First-principles data

crystal & case & method & remark & log10(k/s⁻¹) from the adsorbed state at 400 °C \\
\hline
amorphous SiO2 with 4.1×10¹⁴ OH/cm² & reaction O-[C3H9Si]* + MoO2Br2 → O-MoO2Br* + [C3H9Si]Br at a full inhibitor layer of (dimethylamino)trimethylsilane (bound by SiMe3(NMe2) + H* → SiC3H9* + C2H7N; 2.8 per nm²), less one molecule per cell,, 1.45 nm² slab cell, gas phase at 10 Pa & transition-state theory on optB88-vdW//r2SCAN+rVV10 & not checked against measurements; one patch of a glass that a learned potential made; the slab has a lower form; with estimated vibrations & 0.5 \\